{"formula": "Sr,Ta-codoped polar orthorhombic Hf0.5Zr0.5O2 (Pca2₁) with 6.25% Sr and 12.5% Ta on the cation sites", "case": "0 GPa, Hf13Zr13Ta4Sr2O64 quasirandom supercell, single configuration", "xc": "HSE", "remark": "not checked against measurements", "lattice constant a [Å]": 5.278, "lattice constant b [Å]": 5.056, "lattice constant c [Å]": 5.111}
{"formula": "perovskite-type SrHfO3", "case": "(001)-oriented film under 0% biaxial strain, Pnma phase, pseudocubic axes with a ≤ b", "xc": "LDA", "remark": "the same calculation in r2SCAN+rVV10 missed its lab check; r2SCAN+rVV10 missed a lab check of how strain shifts anatase's soft mode", "soft-mode frequency along a [cm-1]": 141, "soft-mode frequency along c [cm-1]": 141, "soft-mode share of the ionic permittivity along a": 0.12, "soft-mode share of the ionic permittivity along c": 0.12}
{"formula": "MoCl5* + Si* → MoCl4* + SiCl* on tetragonal MoSi2(110) with mixed Mo/Si termination", "xc": "harmonic transition-state theory on rev-vdW-DF2", "remark": "this method missed its lab check on barriers", "log10 of the forward rate constant in s⁻¹ (200 °C, per site at unit coverages)": 5.0, "log10 of the forward rate constant in s⁻¹ (300 °C, per site at unit coverages)": 6.4, "log10 of the forward rate constant in s⁻¹ (400 °C, per site at unit coverages)": 7.4, "log10 of the backward rate constant in s⁻¹ (300 °C, per site at unit coverages)": 4.6}
{"formula": "In-Ga-Zn oxide (amorphous, 1:2:1 metal atomic ratio)", "case": "O atom (neighbours Ga at 1.82 Å (which has 4 O), Ga at 1.85 Å (4 O), In at 2.30 Å (4 O); 3.62 Å from the defect) at an O vacancy (charge 0; the missing O was bonded to 1 In and 3 Ga; nearest metals Ga at 1.4 Å, In at 2.0 Å, Ga at 2.3 Å, Ga at 2.6 Å and Ga at 3.5 Å), spectral broadening 1 eV, measured ZnO peak used as the energy calibration standard", "xc": "r2SCAN with a full core hole", "remark": "not checked against measurements; a learned potential made the glass", "peak cross-section of the O K-edge absorption (1st of 3 peaks) [Mb]": 0.84, "peak cross-section of the O K-edge absorption (2nd of 3 peaks) [Mb]": 0.93, "peak cross-section of the O K-edge absorption (3rd of 3 peaks) [Mb]": 0.71}
{"formula": "t-Hf0.5Zr0.5O2:Eu (P42/nmc) with 12.5% Eu on the cation sublattice and 3.12% charge-compensating V_O on the O sublattice", "case": "0 GPa, Hf14Zr14Eu4O62 quasirandom supercell, single configuration", "xc": "LDA", "remark": "the same calculation in r2SCAN+rVV10 missed its lab check; the tetragonal cell is distorted, and is tetragonal only on average; nearer to cubic than to tetragonal", "energy relative to the polar Pca21 phase [meV per formula unit]": -40.6}
{"formula": "threefold-coordinated Si atom with one dangling bond and three Si neighbours, near the interface between HfO2 and Si(001)", "case": "0.6 Å into the Si from interface 1, the upper (001) face of Si against HfO2, total charge 0, reaction: Si-H + HF → Si-F + H2", "xc": "r²SCAN", "remark": "one path at one site in one model; not checked against measurements", "energy of the initial state relative to the neutral passivated site alone and HF in the gas [eV]": 0.02, "energy of the transition state relative to the neutral passivated site alone and HF in the gas [eV]": 1.24, "energy of the final state relative to the neutral passivated site alone and HF in the gas [eV]": -0.40, "reaction energy from separated reactants to separated products [eV]": -0.83}
{"formula": "hydroxylated m-ZrO2(001) slab carrying 7.5 bridging OH groups per square nanometre", "case": "reaction O-Zr(C5H5)(NMe2)2* + H2O → O-Zr(C5H5)(NMe2)(OH)* + HNMe2 (co-reactant's ligand exchange; following O-H* + ZrCp(NMe2)3 → O-Zr(C5H5)(NMe2)2* + HNMe2; the grafted Zr is bonded to two O and one OH of the surface), 1.07 nm² supercell", "xc": "HSE06-D3(BJ)//r2SCAN+rVV10", "lowest unoccupied level of the slab (after the step, with any gaseous product gone, relative to vacuum) [eV]": -2.39}
{"formula": "amorphous indium zinc oxide with an atomic In:Zn ratio of 1:5", "case": "O atom (bonded to 4 Zn; 2.81 Å from the defect) at interstitial H (charge -1; as a hydroxyl; nearest metals Zn at 2.3 Å, Zn at 2.3 Å, Zn at 2.5 Å, Zn at 2.5 Å and In at 2.6 Å)", "xc": "HSE06 on r2SCAN geometries", "remark": "such values missed their lab check; a learned potential made the glass; it may ionize in a larger cell; metals trap two of the electrons, and in HSE06 such forms are almost never as stable as charge +1", "quadrupole coupling C_Q of ¹⁷O [MHz]": -0.82}
{"formula": "amorphous silicon oxycarbide with 9% C and no H (modelled as Si42C10O64)", "case": "reaction Si-C + CH3OH → Si-OCH3 + H-C of one molecule with one Si-C bond, at one 1.95 Å bond picked as typical, with the attacked Si bonded to 2 O and 2 C, and the leaving C to 4 Si at angles of 96°, 103° and 127° to the bond, in the product", "xc": "r2SCAN+rVV10", "remark": "the glass is a bond-switching model", "Bader charge of the attacked Si [e]": 3.12, "Bader charge of the leaving C [e]": -2.12, "Bader charge of the molecule's O [e]": -1.40, "Bader charge of the transferred H [e]": 0.11}
{"formula": "wurtzite GaN", "sg": "P63mc, hexagonal", "case": "substitutional F on the N site complexed with substitutional B on the Ga site, charge +1, spin 1/2, about C1 symmetry, nucleus: Ga with 3 N at 1.95 to 1.96 Å, with the most spin", "xc": "HSE", "remark": "this charge is never the stable one; the isotropic part lacks core polarization", "principal ⁶⁹Ga hyperfine value (smallest in size) [MHz]": 2189, "principal ⁶⁹Ga hyperfine value (middle in size) [MHz]": 2190, "principal ⁶⁹Ga hyperfine value (largest in size) [MHz]": 2446}
{"formula": "corundum (Al2O3)", "case": "O vacancy complexed with substitutional Hf on the Al site, charge -2, spin 1/2, about C1 symmetry, nucleus: Al with 6 O at 1.79 to 2.00 Å, 3.0 Å from the atom with the most spin", "xc": "DD-PBE0 on HSE06 geometries", "remark": "the sign means little, as η is near 1", "quadrupole coupling eQVzz/h of ²⁷Al [MHz]": -4.20}
{"formula": "In-Ga-Zn oxide (amorphous, 3:2:1 metal atomic ratio)", "case": "H atom (of a hydroxyl; nearest O at 1.002 and 1.71 Å; its O has In at 2.20 Å (which has 6 O), In at 2.21 Å (5 O)) at interstitial H (charge +1; as a hydroxyl; nearest metals In at 2.4 Å, In at 2.6 Å, Ga at 3.0 Å, In at 3.1 Å and In at 3.3 Å)", "xc": "r²SCAN", "remark": "such values missed their lab check, which had only other elements; a learned potential made the glass", "quadrupole coupling C_Q of ²H [MHz]": 0.191, "field-gradient asymmetry η": 0.12}
{"formula": "hexagonal La2O3", "sg": "P-3m1", "case": "Cr on La's site, charge 0, spin 3/2, about Cs symmetry, nucleus: O with 1 Cr at 1.93 Å and 3 La at 2.46 to 2.56 Å, 1.93 Å from the atom with the most spin, mean of 2 alike", "xc": "r2SCAN on HSE06 geometries", "quadrupole coupling eQVzz/h of ¹⁷O [MHz]": -2.56, "net spin on the atom (in its Voronoi cell) [electrons]": 0.058}
{"formula": "bare InN(0001)-2×2 surface with In adatoms", "case": "reaction CH4(g) → CH3* + H* (dissociative adsorption; CH3 goes to the In rest atom and H to the In adatom) at an adatom and the nearest rest atom (bare In and bare In), 1.30 nm² surface cell", "xc": "r2SCAN+rVV10", "remark": "its electronic state is in doubt; the path was followed in a higher electronic state", "zero-point correction to the reaction energy (from the separated reactants to the product) [eV]": -0.08}
{"formula": "SiH2Cl2* → SiHCl2* + H* over Si-terminated tetragonal WSi2(112) in the presence of 4.0 N(CH3)2 per nm²", "case": "surface cell area 1.24 nm²", "xc": "harmonic transition-state theory on r2SCAN+rVV10//rev-vdW-DF2", "remark": "the same calculation in rev-vdW-DF2 missed its lab check on clean surfaces' barriers; the barrier may be too high, as the path starts above the reactants' lowest state", "log10 of the forward rate constant in s⁻¹ (200 °C)": 3.1, "log10 of the forward rate constant in s⁻¹ (300 °C)": 4.5, "log10 of the forward rate constant in s⁻¹ (400 °C)": 5.5, "log10 of the backward rate constant in s⁻¹ (300 °C, per site at unit coverages)": -0.2, "log10 of the reaction probability per collision from the gas (300 °C, if the layer doesn't block it)": -8.4}
{"formula": "amorphous indium gallium oxide with an atomic In:Ga ratio of 1:5", "case": "O atom (bonded to 1 In and 2 Ga; 2.96 Å from the defect) at interstitial H (charge -1; as a hydroxyl; nearest metals Ga at 2.2 Å, Ga at 2.3 Å, In at 2.7 Å, Ga at 3.3 Å and Ga at 3.6 Å)", "xc": "r²SCAN", "remark": "not checked against measurements; a learned potential made the glass; the structure isn't a minimum in HSE06; it may ionize in a larger cell; metals trap two of the electrons, and in HSE06 such forms are almost never as stable as charge +1; without the cell's charged background, about 0.2 eV higher per unit of positive charge; with the core hole its sign may differ", "initial-state O 1s binding-energy shift (relative to its element's mean in the defect-free film) [eV]": -0.04, "initial-state O 1s binding-energy shift (relative to the same atom without the defect) [eV]": 0.01}
{"formula": "the transition state of the gas-phase ligand exchange Ti(N(CH3)2)3Cp + Zn(C2H5)2 → Ti(N(CH3)2)2(C2H5)Cp + Zn(N(CH3)2)(C2H5)", "case": "singlet path", "xc": "ωB97X-D3(BJ)", "Ti-N distance (breaking bond) [Å]": 3.29, "Ti-N Mayer bond order (breaking bond)": 0.08, "Zn-C distance (breaking bond) [Å]": 2.63, "Zn-C Mayer bond order (breaking bond)": 0.10, "Ti-C distance (forming bond) [Å]": 2.22, "Ti-C Mayer bond order (forming bond)": 0.91}
{"formula": "Au", "sg": "Fm-3m, cubic", "case": "substitutional Mn solute on the Au site at a coherent (111) twin boundary", "xc": "r²SCAN", "Bader charge of Mn (on the site nearest the fault plane) [e]": 1.11, "distance from Mn to its nearest atom (on the site nearest the fault plane) [Å]": 2.881, "Bader charge of Mn (far from the fault) [e]": 1.11, "distance from Mn to its nearest atom (far from the fault) [Å]": 2.882, "relaxation volume (far from the fault) [Å³]": -1.8}
{"formula": "VAl3", "sg": "I4/mmm", "case": "D022 structure, in tension along [100], other stresses relaxed", "xc": "r²SCAN", "remark": "run without spin, though a magnetic state lies lower at the highest stress", "distance between the V-Al neighbours that the load stretches most (at 0% tensile strain) [Å]": 2.782, "distance between the V-Al neighbours that the load stretches most (at 1% tensile strain) [Å]": 2.797, "distance between the V-Al neighbours that the load stretches most (at 2.5% tensile strain) [Å]": 2.820, "distance between the V-Al neighbours that the load stretches most (at 5% tensile strain) [Å]": 2.860, "distance between the V-Al neighbours that the load stretches most (at 7.5% tensile strain) [Å]": 2.902, "distance between the V-Al neighbours that the load stretches most (at 10% tensile strain) [Å]": 2.946}
{"formula": "reaction AlH3(N(CH3)3)* → AlH2(N(CH3)3)* + H* on Ir(111) precovered with 3.1 acac per nm²", "case": "1.61 nm² cell, acac: acetylacetonate", "xc": "harmonic transition-state theory on rev-vdW-DF2", "remark": "this method missed its lab check on clean surfaces' barriers; the layer has a lower arrangement that the search missed; the layer rearranges into a higher form than its reference, and a lower one may exist; the search may have missed a lower arrangement of the layer; any barrier to entering the layer is left out; may be too fast, as any rise to the separated fragments isn't counted", "log10 of the reaction probability per collision from the gas (300 °C, if the layer doesn't block it)": 0.0}
{"formula": "(110)-oriented silicon with hydrogen surface termination outside the reaction site", "case": "band of the bend of SiH bonded to Ge and two Si (4 modes per cell) at the reacting site after the step Si2H6(g) → Si2H5* + H* (at two bonded surface atoms (bare Si and bare Ge)), cell area 1.3 nm²", "xc": "rev-vdW-DF2", "remark": "not checked against measurements; the product may have lower forms", "infrared intensity (per cell, field normal to the surface) [km/mol]": 3.5}
{"formula": "amorphous In-Ga oxide (In:Ga = 1:1)", "case": "O atom (bonded to 3 In; 3.12 Å from the defect) at an O vacancy with one H 3.7 Å away (charge -1; as H on metal; the missing O was bonded to 1 In and 2 Ga; the metals nearest to the vacant site are In at 1.5 Å, In at 2.0 Å, In at 2.4 Å, In at 3.3 Å and Ga at 3.3 Å)", "xc": "r²SCAN", "remark": "such values missed their lab check; a learned potential made the glass; it may ionize in a larger cell; metals trap two of the electrons, and in HSE06 such forms are almost never as stable as charge +1", "quadrupole coupling C_Q of ¹⁷O [MHz]": 5.90, "field-gradient asymmetry η": 0.57}
{"formula": "gaseous SiOBr2", "case": "name: dibromooxosilicon", "xc": "G0W0@ωB97X-D3(BJ)//ωB97X-D3(BJ)", "binding energy of occupied level 7 (counted from the highest, with levels of like energy grouped) [eV]": 13.4, "binding energy of occupied level 8 (counted from the highest, with levels of like energy grouped) [eV]": 14.4, "binding energy of occupied level 9 (counted from the highest, with levels of like energy grouped) [eV]": 17.0}
{"formula": "interstitial O2 molecule in 5:1:3 amorphous In-Ga-Zn oxide (ratio In:Ga:Zn)", "case": "at a site beside a void where it rests at charge 0 as a triplet O2 molecule, with O bonded to Zn at 2.18 Å, Zn at 2.28 Å, and O bonded to In at 2.60 Å", "xc": "HSE", "remark": "a learned potential made the glass; not checked against measurements, and a related check on crystals missed; one site in one model", "transition level below conduction band (-1/-2) [eV]": 0.20}
{"formula": "Rh", "sg": "Fm-3m, cubic", "case": "random distribution of Br on the Rh sublattice, N_defects/N_sites = 5.8/100", "xc": "GGA-PBEsol", "typical distance from Br to the nearest Br [Å]": 3.39, "typical distance from Br to the nearest Rh [Å]": 2.53, "typical distance from Rh to the nearest Rh [Å]": 2.63}
{"formula": "aqueous-phase oxidation of Si(OH)3-GeH3 (a model cluster for SiGe) with H2SO5 at the Si-Ge bond", "case": "+3 explicit H2O, [preassociated etchant] = 1 M, stepwise oxidation", "xc": "ωB97M-V/C-PCM//B3LYP-D4", "remark": "this method missed its lab check; ωB97M-V's barriers for Ge and SiGe are far above those from measured etch rates", "Gibbs energy barrier at 25 °C (largest rise from the reactants or any minimum reached first) [kJ/mol]": 97.8, "log10 of the Eyring rate per bond in s⁻¹ (25 °C, 1 mol/L of preassociated etchant)": -4.3}
{"formula": "InN (P63mc) with S on 2.78% of the N sites (8.9×10²⁰ cm⁻³)", "case": "periodic array of neutral dopants, at the undoped r2SCAN lattice, no spin-orbit coupling", "xc": "LAK on r2SCAN geometries", "remark": "the same calculation in HSE06 missed its lab check", "theoretical change in the band gap (undoped host with as many electrons in jellium) [eV]": -0.018, "rise of the absorption edge (undoped host with as many electrons in jellium) [eV]": 1.662, "optical effective mass (undoped host with as many electrons in jellium) [m_e]": 0.413, "unscreened plasma energy (undoped host with as many electrons in jellium) [eV]": 1.72}
{"formula": "4H-SiC", "sg": "P63mc, hexagonal", "case": "H interstitial defect complexed with substitutional S on the C site, at the k site of C, total magnetic moment 0 μ_B for q = +3 and 1 μ_B for q = +2", "xc": "r²SCAN", "remark": "it has rearranged away from the named sites; one charge is never the lowest (negative U); the pair isn't bound at some charges; this method missed its lab check", "transition level above valence band (+3/+2) [eV]": 1.06, "transition level below conduction band (+3/+2) [eV]": 1.55}
{"formula": "Zn4SeS3", "sg": "P-43m, cubic", "case": "substitutional Nb on the Zn site, ordered phase of the alloy", "xc": "DD-RSH-CAM", "remark": "less sure for a partly filled d or f shell; a charge may not be stable", "transition level above valence band (0/-1) [eV]": 3.61, "transition level below conduction band (0/-1) [eV]": 0.09}
{"formula": "amorphous SiO2 with 4.1 F per nm²", "case": "etch step (*O)2SiF2 + Cl(g) → (*O)SiClF2 + *O• (Cl• breaking the Si-O back bond, from the Si side), at a site where one Si atom starts bonded to F at 1.56, F at 1.58, O at 1.60, O at 1.61 Å, 1.45 nm² cell", "xc": "transition-state theory on HSE06-D3(BJ)//r2SCAN+rVV10", "remark": "this method missed its lab check on barriers; a lower path may exist; one patch of a glass that a learned potential made; one site of one small amorphous model; semilocal DFT tends to lower or remove radicals' barriers; the surface is metastable, as it has a lower form", "log10 of the rate constant of crossing the barrier in s⁻¹ (from the adsorbed state, 25 °C)": -18.0, "log10 of the rate constant of crossing the barrier in s⁻¹ (from the adsorbed state, 250 °C)": -5.0}
{"formula": "Ru(0001), with a full layer of H in fcc hollows", "case": "C atom (in C8H23N2Si; bonded to 3 H and C; 4.0 Å above the adsorbate-free surface's top heavy atom; one of 2 alike) of reacted SiH2(NEt2)2 (turned into C8H23N2Si (with H from the slab, on Ru)), coverage 0.63 per nm²", "xc": "RPBE ΔSCF on r2SCAN+rVV10 geometries", "remark": "not checked against measurements; other products may be lower; the hole is probably overscreened in this small cell", "core-level C 1s binding-energy shift (relative to C bonded to 3 H and C in gaseous SiH2(NEt2)2, after adding the adsorbate-free surface's work function) [eV]": 0.49}
{"formula": "supported Au_3 cluster on bare RuAl(110)", "case": "most stable 3D or vertical isomer", "xc": "GGA-PBEsol", "shortest Au-Au distance within the cluster [Å]": 2.61, "shortest distance to a surface Al atom [Å]": 2.57, "net Bader charge on the cluster [e]": -0.97, "net Hirshfeld spin moment on the cluster [μB]": 0.0, "adhesion energy against the free cluster frozen in this shape (positive if bound) [eV]": 6.25}